Computed values

Within DFT (r2SCAN), Ba2ZnGeO5 [Pmm2] is found to have a ρ of 5.828 g/cm3, an average nearest-neighbour interatomic distance of 2.036 angstrom, an a-axis lattice constant of 3.739 angstrom, a unit-cell parameter b of 8.922 angstrom, a c-axis length of 4.208 angstrom and a mean bond length between the Zn site and its 4 nearest neighbours of 1.987 angstrom.
HCoS2 [Cmcm] was studied in DFT (PBEsol), where its ρ equals 3.838 g/cm3, its average nearest-neighbour interatomic distance equals 1.922 angstrom, its a-axis lattice constant equals 3.360 angstrom, its unit-cell parameter b equals 14.51 angstrom, its c-axis length equals 4.404 angstrom and its mean bond length between the Co site and its 6 nearest neighbours equals 2.233 angstrom.